r²SCAN+D3(BJ) gives K2ThIBr5 (Cm) a max. Γ phonon freq. (computed cell) of 178.2 cm^-1 and an energy of mixing ΔE_mix (reference states: K2ThI6 and K2ThBr6, both in space group P-31m) of 0.286 meV per atom. HSE06 hybrid DFT predicts that KLi2Bi (Pmmn) has a max. Γ phonon freq. (computed cell) of 380.5 cm^-1. BEEF-vdW predicts that Ca2O2BrCl (C2/m) has a max. Γ phonon freq. (computed cell) of 823.5 cm^-1. DFT (PBEsol) gives BeZnTe2 (P-4m2) a max. Γ phonon freq. (computed cell) of 469.8 cm^-1 and an energy of mixing ΔE_mix (reference states: ZnTe and BeTe, both in space group F-43m) of 18.85 meV per atom.